First-principles data

CdZn3O4 (Amm2) was studied in MACE-MPA-0 (machine-learned potential), where its V/N equals 13.5 Å³ per atom.